FePtMn2Ni4 in Amm2 by GGA-PBEsol (remark: doubtful: the cell and its end members may not have kept one structure) => mixing enthalpy with respect to P-6m2 FePtNi6 and P-6m2 FePtMn6 17.94 meV per atom